Simulation summary

## cubic CoFe intermetallic (Pm-3m), (1 1 0) slab, thickness t = 4.0 Å
DFT-PBEsol results
mean density of states in a window of roughly ±0.2 eV centred on EF: 0.804 states/eV per atom
spin polarization near EF: -53.78 %
maximum local spin moment: 2.796 Bohr magnetons
magnetocrystalline anisotropy K per atom (K > 0 for an easy axis): 0.023 meV per atom
E_MCA/A of the film (> 0 for easy axis): 0.133 mJ/m²
μ_orb of the most magnetic element: 0.056 Bohr magnetons

## trigonal P (phosphorus) (P-3m1)
HSE06+D3(BJ) results
mean density of states in a window of roughly ±0.2 eV centred on EF: 0.118 states/eV per atom

## tetragonal scandium bismuth telluride Sc3BiTe2 (I4/mmm)
HSEsol results
mean density of states in a window of roughly ±0.2 eV centred on EF: 0.500 states/eV per atom

## orthorhombic HfPt3Pd4 intermetallic (Immm), (0 1 0) slab, thickness t = 9.9 Å
TM results
mean density of states in a window of roughly ±0.2 eV centred on EF: 0.835 states/eV per atom

## tetragonal Pd4Ag5 intermetallic (I4/mmm), (0 0 1) slab, thickness t = 7.9 Å
DFT-HSE06 results
remark: doubtful
mean density of states in a window of roughly ±0.2 eV centred on EF: 0.286 states/eV per atom

## AgAl6 (R-3m), (11-20) surface, 7.2 Å film
DFT-r2SCAN results
mean density of states in a window of roughly ±0.2 eV centred on EF: 0.361 states/eV per atom

## monoclinic cobalt chromium phosphide CoCrP2 (P21/m), (0 0 1) slab, thickness t = 17.3 Å
DFT-HSE06 results
mean density of states in a window of roughly ±0.2 eV centred on EF: 0.437 states/eV per atom

## orthorhombic cesium uranium silver selenide CsUAgSe3 (Cmcm), (1 1 0) slab, thickness t = 12.1 Å
DFT (LDA) results
mean density of states in a window of roughly ±0.2 eV centred on EF: 1.516 states/eV per atom
spin polarization near EF: 100 %
maximum local spin moment: 1.952 Bohr magnetons